Simulation summary

1. Pd2Au8Ag, (110) film, about 8 Å thick (on the ordered crystal's own axes), with Hg for the outermost Au: DFT-PBEsol work function 4.9 eV
2. (110)-oriented orthorhombic Fr2Ni3Te4 surface [Fmmm, no. 69], d_slab = 5.7 Å: DFT-PBEsol work function 2.9 eV
3. CrN2 [P-6m2], (11-20) surface, 9.4 Å film: DFT-r2SCAN (remark: doubtful) work function 3.3 eV
4. CoCu3 [P-6m2], (11-20) surface, 5.0 Å film: DFT-PBEsol work function 4.5 eV
5. (100)-oriented tetragonal YbCr2Si2 surface [I4/mmm, no. 139], d_slab = 7.4 Å: DFT-r2SCAN (remark: doubtful) work function 3.9 eV
6. (110)-oriented CrB-type YGe surface [Cmcm, no. 63], d_slab = 7.9 Å: DFT-HSE06 work function 2.3 eV
7. Mg6In2Ga [P-62m], (10-10) surface, 20.8 Å film: DFT-PBEsol work function 3.9 eV
8. (100)-oriented tetragonal Fe3Ni4Ga surface [I4/mmm, no. 139], d_slab = 8.8 Å: DFT-PBEsol work function 4.7 eV
9. (110)-oriented tetragonal ZrWO4 surface [I41/amd, no. 141], d_slab = 5.2 Å: DFT-PBEsol work function 3.4 eV
10. CoPt3 [Pm-3m], (111) surface, 6.6 Å film: optB88-vdW work function 5.5 eV
11. (100)-oriented orthorhombic Ag2CuSn surface [Pmmn, no. 59], d_slab = 6.9 Å: DFT-r2SCAN work function 4.5 eV
12. (100)-oriented monoclinic Sc3Pd7 surface [C2/m, no. 12], d_slab = 7.0 Å: r²SCAN+SOC work function 3.6 eV
13. MnNi5, (10-10) film, about 7 Å thick ({11-20} on the underlying hexagonal axes), with Co for the outermost Ni: DFT-PBEsol work function 4.5 eV
14. BaSrAl2 [Cmcm], (110) surface, 8.8 Å film: DFT-r2SCAN work function 2.7 eV
15. (10-11)-oriented rhombohedral Nb6Cr7 surface [R-3m, no. 166], d_slab = 12.5 Å: HISS work function 3.8 eV
16. (110)-oriented tetragonal Sc5IrNi4 surface [P4/mmm, no. 123], d_slab = 6.6 Å: vdW-DF2 work function 4.0 eV